DFT results

hybrid DFT (HSE06) run on Ti₅Ru₆Sb (Immm, #71) (remark: doubtful: the average over energy may be far from the value at the Fermi level itself, and can even change the other way) finished: N(E) within ~0.4 eV of E_F = 0.434 states/eV per atom
HISS run on Mg₂Ir₃Sb (P3̄m1, #164), (101̄0) slab, 3.8 Å film finished: vacuum work function = 4.06 eV
DFT-PBEsol run on α-UO₃ (P3̄m1, #164), (101̄0) slab, 13.0 Å film finished: VBM depth below vacuum = 7.40 eV
vdW-DF-cx run on Bi₃SbTe₂ (C2/c, #15), (010) slab, 7.0 Å film finished: vacuum work function = 4.26 eV